Stillinger-Weber (force field) run on Cd3Zn3S2Te4 (space group Cm, monoclinic), +1% equibiaxial strain in (001) finished: ΔE vs. the undeformed cell = 1.884 meV/atom, mean in-plane stress σ_∥ (positive = tensile) = 1.079 GPa